DFT results

Formula & System & Functional & Remark & Cl-Ge bond length of the newly formed bond in the product [Å] \\
\hline
otherwise bare Si$_{0.5}$Ge$_{0.5}$(001)-2×1 surface, biaxially strained by −2.0% to match the in-plane lattice of Si & reaction SiCl2* → SiCl* + Cl* (decomposition of an adsorbed fragment; the group's Cl moves to a surface Ge atom that is bonded to its site) bridging neighbouring atoms of two dimers in one row (Si and Si), A = 2.36 nm² per surface cell & r2SCAN+rVV10 & one random arrangement of the alloy; the reference surface relaxed to a lower form & 2.19 \\